Q: What does r2SCAN give for SrLaMg<sub>2</sub>Ru [P4/mmm]?
A: The d<sub>NN</sub>(La–Ru) is 2.54 Å, the d<sub>NN</sub>(Mg–Ru) is 2.69 Å and the d<sub>NN</sub>(Sr–Mg) is 3.70 Å.

Task: estimate the r2SCAN result for Zr5Ga2Bi2 [Cmce].
Answer: nearest-neighbour Ga–Ga distance 2.68 Å, d<sub>NN</sub>(Zr–Ga) 2.79 Å and d<sub>NN</sub>(Zr–Bi) 3.02 Å

Task: estimate the r²SCAN+U+rVV10 result for RbCu<sub>2</sub>ThCl<sub>8</sub> [P-1].
Answer: d<sub>NN</sub>(Cu–Cl) 2.24 Å, d<sub>NN</sub>(Th–Cl) 2.63 Å and d<sub>NN</sub>(Rb–Cl) 3.36 Å

Task: estimate the r2SCAN result for EuCoN3 [C2/m].
Answer: nearest-neighbour N–N distance 1.17 Å, d<sub>NN</sub>(Co–N) 1.68 Å and d<sub>NN</sub>(Eu–N) 2.43 Å

Task: estimate the r2SCAN result for Cs<sub>2</sub>HoNp<sub>3</sub>O<sub>12</sub> [R-3m].
Answer: d<sub>NN</sub>(Np–O) 1.92 Å, d<sub>NN</sub>(Ho–O) 2.23 Å and d<sub>NN</sub>(Cs–O) 3.40 Å

Task: estimate the r2SCAN result for Na<sub>2</sub>CaHgF<sub>8</sub> [P2/m].
Answer: d<sub>NN</sub>(Hg–F) 2.08 Å, d<sub>NN</sub>(Ca–F) 2.28 Å and d<sub>NN</sub>(Na–F) 2.30 Å

Task: estimate the r²SCAN+U result for CaMo3O(PO4)3 [P21/m].
Answer: d<sub>NN</sub>(P–O) 1.51 Å, d<sub>NN</sub>(Mo–O) 1.99 Å and d<sub>NN</sub>(Ca–O) 2.47 Å

Task: estimate the r2SCAN result for Ni<sub>9</sub>Al<sub>2</sub>Si [P4/mmm].
Answer: nearest-neighbour Ni–Ni distance 2.44 Å, d<sub>NN</sub>(Ni–Si) 2.44 Å and d<sub>NN</sub>(Ni–Al) 2.48 Å

Task: estimate the r2SCAN result for ZrNiAs [P-6m2].
Answer: d<sub>NN</sub>(Ni–As) 2.25 Å and d<sub>NN</sub>(Zr–Ni) 2.90 Å

Task: estimate the r²SCAN+rVV10 result for Ba<sub>4</sub>HfAs<sub>4</sub> [P4<sub>2</sub>/nmc].
Answer: d<sub>NN</sub>(Hf–As) 2.58 Å and d<sub>NN</sub>(Ba–As) 3.32 Å

Task: estimate the r²SCAN+U+rVV10 result for CsMnPuCl<sub>6</sub> [P312].
Answer: d<sub>NN</sub>(Mn–Cl) 2.55 Å, d<sub>NN</sub>(Pu–Cl) 2.72 Å and d<sub>NN</sub>(Cs–Cl) 3.43 Å

Q: What does r2SCAN give for ScNb<sub>5</sub>C<sub>5</sub> [C2/m]?
A: The d<sub>NN</sub>(Nb–C) is 2.12 Å and the d<sub>NN</sub>(Sc–C) is 2.26 Å.

Q: What does r2SCAN give for Bi<sub>2</sub>Ti<sub>2</sub>O<sub>7</sub> [C2/m]?
A: The d<sub>NN</sub>(Ti–O) is 1.79 Å and the d<sub>NN</sub>(Bi–O) is 2.23 Å.

Q: What does r2SCAN give for YSn<sub>3</sub> [Cmcm]?
A: The nearest-neighbour Sn–Sn distance is 2.89 Å and the d<sub>NN</sub>(Y–Sn) is 3.19 Å.

Task: estimate the r²SCAN+rVV10 result for NaCaYCl<sub>6</sub> [P-31c].
Answer: d<sub>NN</sub>(Y–Cl) 2.64 Å, d<sub>NN</sub>(Ca–Cl) 2.72 Å and d<sub>NN</sub>(Na–Cl) 2.83 Å

Task: estimate the r²SCAN+rVV10 result for Ca<sub>4</sub>Y<sub>3</sub>ScTe<sub>8</sub> [R-3m].
Answer: d<sub>NN</sub>(Sc–Te) 3.02 Å, d<sub>NN</sub>(Y–Te) 3.08 Å and d<sub>NN</sub>(Ca–Te) 3.11 Å